Compound & Space group & Case & Method & Remark & Result \\
\hline
Mn2CrSi & I4/mmm & - & SevenNet-l3i5 (machine-learned potential) & doubtful: it relaxed to a cell whose proportions differ from the given one's by over 8% & lowest optical-branch frequency at the BZ center (negative for an imaginary mode) 141.0 cm-1 \\
MnCoNi$_{14}$ & Amm2 & uniaxial strain ε = -3.6% along [010] & HSE & - & electronic density of states near the Fermi level (within about 0.4 eV) 0.299 states/eV per atom; spin polarization P close to the Fermi level -26.16 %; largest atomic spin magnetic moment 3.793 μB \\